r2SCAN meta-GGA predicts that AsBa2Cu4Sb3 (space group P-4m2) has a states at the Fermi level per eV per atom of its element (Ba 5d) of 0.19, a states at the Fermi level per eV per atom of its element (Cu 3d) of 0.17, a states at the Fermi level per eV per atom of its element (Sb 5s) of 0.023, a states at the Fermi level per eV per atom of its element (Sb 5p) of 0.53, a states at the Fermi level per eV per atom of its element (As 4s) of 0.045 and a states at the Fermi level per eV per atom of its element (As 4p) of 0.47.

r2SCAN meta-GGA gives Al5Co2Ti4 (space group P2/m) a states at the Fermi level per eV per atom of its element (Ti 3d) of 0.56, a states at the Fermi level per eV per atom of its element (Co 3d) of 0.34 and a states at the Fermi level per eV per atom of its element (Al 3p) of 0.16.

r²SCAN+rVV10 predicts that BaCuGeSr (space group R3m) has a states at the Fermi level per eV per atom of its element (Ba 5d) of 0.72, a states at the Fermi level per eV per atom of its element (Sr 4d) of 0.50, a states at the Fermi level per eV per atom of its element (Cu 3d) of 0.13, a states at the Fermi level per eV per atom of its element (Ge 4s) of 0.017 and a states at the Fermi level per eV per atom of its element (Ge 4p) of 0.67.

r2SCAN meta-GGA gives BiMg3Rh3 (space group R-3m) a states at the Fermi level per eV per atom of its element (Rh 4d) of 0.65, a states at the Fermi level per eV per atom of its element (Bi 6s) of 0.098 and a states at the Fermi level per eV per atom of its element (Bi 6p) of 0.34.